| crystal | symmetry | case | theory | remark | result |
|---|---|---|---|---|---|
| orthorhombic CoRhIn₄ | Pmmm | superlattice, 1/1 stacking | r2SCAN | - | average volume per atom 20 Å³/atom |
| orthorhombic Zr₂Ir₃Ni₃ | Pmmm | - | r2SCAN | - | average volume per atom 14 Å³/atom |
| orthorhombic Nb₂NiRu | Pmmm | superlattice, 3/3 stacking | r2SCAN | - | D_calc 9.621 g/cm^3; mean NN distance 2.671 Å; cell length a 3.615 Å; unit-cell parameter b 4.032 Å; lattice constant c 12.28 Å; avg. distance from Ru to its 14 NNs 2.928 Å |
| MgCdY6Al4 | P4/mmm | 2 + 2 superlattice | PBEsol | - | average volume per atom 24 Å³/atom |
| trigonal Mo₂S₂SeTe | P3m1 | - | LAK | doubtful: it includes the strain energy of another functional's geometry | formation energy from the elements -0.6 eV atom⁻¹ |
| orthorhombic Co₃Ni₃Pt₂ | Pmmn | superlattice, 2/2 stacking | PBEsol | - | D_calc 13.22 g/cm^3; mean NN distance 2.534 Å; cell length a 3.596 Å; unit-cell parameter b 7.185 Å; lattice constant c 7.224 Å; avg. distance from Co to its 12 NNs 2.541 Å |
| trigonal Ir₂In₃ | P3̄m1 | - | OFR2 | doubtful: it includes the strain energy of another functional's geometry | formation energy from the elements -0.2 eV atom⁻¹ |
| cubic Y₃GaN | Pm3̄m | - | LDA | - | mean density of states in a window of roughly ±0.4 eV centred on E_F 0.366 states/eV per atom |
| orthorhombic RuBC | Pmm2 | superlattice, 1/1 stacking | PBEsol | - | average volume per atom 9 Å³/atom |
| cubic GdIr₃C | Pm3̄m | - | HSE06 | - | magnetization M 1.4 Bohr magnetons per atom |
| rhombohedral Ca₂Cu₃Ga | R3̄m | - | r2SCAN | - | mean density of states in a window of roughly ±0.4 eV centred on E_F 0.470 states/eV per atom |
| hexagonal ordered Ba₀.₅Sr₀.₅O | P6̄m2 | superlattice, 1/1 stacking | r2SCAN | - | average volume per atom 19 Å³/atom |
| tetragonal ordered Ta₀.₅Nb₀.₅Co₃ | P4/mmm | superlattice, 2/2 stacking | PET-OMat-S (machine-learned potential) | - | formation energy from the elements -0.2 eV atom⁻¹ |
| tetragonal Nb₂Co₄AlGa | P4/mmm | superlattice, 1/1 stacking | SCAN | - | magnetization M 0.5 Bohr magnetons per atom |
| post-perovskite magnesium metagermanate | Cmcm | - | SCAN | - | median photon energy hν for optical transitions 11.49 eV |
| orthorhombic Y₂GaSn₂ | Immm | - | r2SCAN | - | cell length a 4.134 Å; unit-cell parameter b 6.897 Å; lattice constant c 8.952 Å; D_calc 6.310 g/cm^3; mean NN distance 2.984 Å; avg. distance from Ga to its 8 NNs 3.038 Å |
| tetragonal ordered Zr₀.₅Ti₀.₅Al₃ | P4/nmm | superlattice, 2/2 stacking | PBEsol | - | formation energy from the elements -0.5 eV atom⁻¹ |
| Nb3Co | Pm-3n | - | PBEsol | - | formation energy from the elements -0.1 eV atom⁻¹ |
| monoclinic YLuTa₂S₈ | P2/m | superlattice, 1/1 stacking | HSE06+D3 | - | calculated band gap E_g 1.0 eV |
| tetragonal BaSrSe₄Te₂ | P4̄ | superlattice, 1/1 stacking | PBEsol | - | m_h* (harmonic average over directions) 0.308 m₀ |
| rhombohedral NbSe₂H | R3m | - | HSE06+D3(BJ) | - | CBM effective mass 0.50 m₀ |
| orthorhombic Pd₃Sn | Pmmn | - | TPSS | - | calculated band gap E_g 0.0 eV |
| monoclinic Cs₂SnGeCl₂Br₄ | Cm | superlattice, 1/1 stacking | TM | - | m_h* (harmonic average over directions) 0.069 m₀ |
| tetragonal lanthanum fluoride selenide | - | - | PBEsol | - | m_h* (harmonic average over directions) 0.455 m₀ |